DFT results

1. MgZnSn4O10 (Amm2), -1% biaxial strain in the (001) plane: r2SCAN volume per atom 12.9 Å^3/atom
2. LaLuAl2O6 (R32): PBE (remark: doubtful) ⟨d⟩ from the Lu site to its 3 NNs 2.218 Å
3. GaZn2AgO4 (P2/m, no. 10), pressure: 6 GPa: PBE+D3 hole eff. mass (directional harmonic avg.) 0.663 mₑ
4. AgInFe2Te4 (I-42m), +1.5% biaxial strain in the (001) plane: MACE-MPA-0 (machine-learned potential) ΔE vs. the undeformed cell 1.906 meV per atom, avg. in-plane stress (+ = tension) 0.655 GPa